Computed values

Within r2SCAN+rVV10, the reaction La-O + H2 → La-H + H-O of one molecule with one La-O bond in La$_{2}$O$_{3}$ with an amorphous structure (final state of the reaction at one typical site: 2.41 Å bond, attacked La with 7 O neighbors, leaving O with 3 La neighbors, angles to the bond 104° and 122°) (remark: a learned potential made the glass; other bonds change too; the attacked bond doesn't fully break; the product is barely a minimum) is found to have a leaving-group distance d(La–O_lg) at the attacked La of 2.69 angstrom, a La–H attack distance (target atom to the attacking atom of the molecule) of 2.65 angstrom, an attacking hydrogen–transferred hydrogen separation of 1.18 angstrom and a separation between the departing oxygen and the hydrogen being transferred of 1.08 angstrom.

The reaction La-O + NH3 → La-NH2 + H-O of one molecule with one La-O bond in La$_{2}$Si$_{2}$O$_{7}$ with an amorphous structure (at a 2.43 Å La–O bond taken as representative, attacked La coordinated to 8 O, leaving O to 1 Si and 2 La at angles of 108° and 157° to the bond, FS) was studied in r2SCAN+rVV10 (remark: a learned potential made the glass; other bonds change too), where its leaving-group distance d(La–O_lg) at the attacked La equals 3.76 angstrom, its distance of the molecule's nitrogen atom from the attacked lanthanum atom equals 2.78 angstrom, its distance of the transferred hydrogen atom from the molecule's nitrogen atom equals 3.82 angstrom and its separation between the departing oxygen and the hydrogen being transferred equals 1.01 angstrom.